First-principles data

DD-r2SCANH with spin-orbit coupling run on Ca2TiGeO6 (R-3) finished: excess of the least direct gap over the band gap by DD-r2SCANH = 0.00 eV
DD-r2SCANH with spin-orbit coupling run on Cl1 Lu3 O4 (Cmcm) finished: excess of the least direct gap over the band gap by DD-r2SCANH = 0.00 eV
DD-r2SCANH run on high-cristobalite AlPO4 finished: excess of the least direct gap over the band gap by DD-r2SCANH = 0.00 eV
DD-r2SCANH with spin-orbit coupling run on Be3 O4 Sr1 (P-62c) finished: excess of the least direct gap over the band gap by DD-r2SCANH = 0.00 eV
DD-r2SCANH with spin-orbit coupling run on Au1 Cs1 S1 (Cmcm) finished: excess of the least direct gap over the band gap by DD-r2SCANH = 0.21 eV
DD-r2SCANH with spin-orbit coupling run on Br1 Ca1 Cu1 O2 (Cmcm) finished: excess of the least direct gap over the band gap by DD-r2SCANH = 0.00 eV
DD-r2SCANH with spin-orbit coupling run on antiperovskite Rb3OBr finished: excess of the least direct gap over the band gap by DD-r2SCANH = 0.00 eV
DD-r2SCANH with spin-orbit coupling run on O8 Tl1 V3 (P21/m) finished: excess of the least direct gap over the band gap by DD-r2SCANH = 0.00 eV